Computed values

With LDA, we obtain for La4AsPTe2 in Pmm2 a DOS within ~0.4 eV of EF of 0.458 states/eV per atom.

Calculations on V7Co6 in R-3m with MEAM (force field) yield a modulus of rigidity (Hill average) of 69.52 GPa, a Young's modulus E in the Hill approximation of 183.3 GPa, a c11 of 295.7 GPa, a c12 of 148.1 GPa, a c13 of 100.0 GPa and a c33 of 244.1 GPa.

With BEEF-vdW, we obtain for AlInZnZr in Pmmm a DOS within ~0.4 eV of EF of 0.286 states/eV per atom.

Calculations on Au5Pd6Fe in Cmmm with EAM (force field) yield a min. optical phonon freq. at Γ (imag. as negative) of 68.94 cm⁻¹.

With MEAM (force field), we obtain for a (110)-oriented surface of Co5V4 in I4/mmm (10.7 Å film) a γ_surf of 2.39 J/m².

Calculations on Zn4Pt2La in P42/mnm with HSE06 yield a DOS within ~0.4 eV of EF of 0.333 states/eV per atom.

With HSE06, we obtain for Cu4NiRu in P4/mmm a DOS within ~0.4 eV of EF of 0.418 states/eV per atom.

Calculations on Mo2FeRbO8 in P-3 with r²SCAN (remark: not the ground state) yield a calculated band gap Eg of 1.86 eV.

With HSE06, we obtain for Al12CoMn in Amm2 a DOS within ~0.4 eV of EF of 0.257 states/eV per atom.

Calculations on a (11-20)-oriented surface of CdBaOS in P63mc (10.4 Å film) with PBEsol+D3 (remark: doubtful: it includes the strain energy of another functional's geometry) yield a γ_surf of 0.80 J/m².

Calculations on AgIrMo5Ti in Pmm2 with r2SCAN+rVV10+SOC yield a DOS within ~0.4 eV of EF of 0.923 states/eV per atom.

With PET-OMat-S (machine-learned potential), we obtain for GaInPSb in P3m1 a volume per atom of 28.4 A^3/atom.

Calculations on iron incorporated on the niobium sublattice in MoNbSe2Te2 in P-6m2 (1 in 4) with rev-vdW-DF2 yield a ΔE_sub of 1.79 eV.

With MS-PBEl, we obtain for a neutral nitrogen-on-phosphorus antisite in AlGa4N4P in Imm2 (50-atom cell, from the pure elements) (remark: doubtful: it includes the strain energy of another functional's geometry) a formation energy of -1.80 eV.

Calculations on S substituting for Se in Hf2Se3 in R-3 (16.7% S) with LDA yield a DOS within ~0.4 eV of EF of 0.435 states/eV per atom.

With PBEsol, we obtain for Bi2Se3 in R-3c a calculated maximum bandgap in the neighbourhood of the Fermi energy of 0.636 eV and a calculated E_LUMO − E_HOMO of 0.636 eV. Experimentally, Bi2Se3 (tetradymite, R-3m) has a band gap of 0.27 eV (298 K).